DFT results

Calculations on ordered K<sub>1.5</sub>Na<sub>0.5</sub>O (P-3m1, no. 164) with WC (remark: doubtful: it includes the strain energy of another functional's geometry) yield a Na<sub>2</sub>O–K<sub>2</sub>O mixing energy (P-3m1 endmembers as reference) of 5.897 meV atom⁻¹.